Cu(cyclo[CCHCHCHCH])(P(CH3)3) adsorbed on Al/Cu-terminated θ-CuAl2(101)
functional: rev-vdW-DF2
Cu–C bond distance in the adsorbate: 2.08 Å
longest intra-adsorbate C-C bond length: 1.49 Å